Computed values

- TiN(111) with a full O layer on the sites of the next N layer and one third of the O terminated by H, versus amorphous SiO<sub>2</sub> (4.1 OH/nm²), initial uptake of methoxo(methyl)bis(methylcyclopentadienyl)hafnium with no inhibitor, precursor at 10 Pa: transition-state theory on rev-vdW-DF2//r²SCAN+rVV10 (no better than guessing on published processes) (remark: this method missed its lab check on sticking probabilities; first steps on ideal surfaces, not a film's selectivity; one patch of a glass that a learned potential made; the reference surface relaxed to a lower form; the slab has a lower form; this approach missed its lab check on selectivity; uptake on oxidised TiN may be too low) log10 of the uptake rate on oxidised TiN over that on SiO2 (150 °C) -5.8, log10 of the uptake rate on oxidised TiN over that on SiO2 (250 °C) -5.3, log10 of the uptake rate on oxidised TiN over that on SiO2 (350 °C) -4.5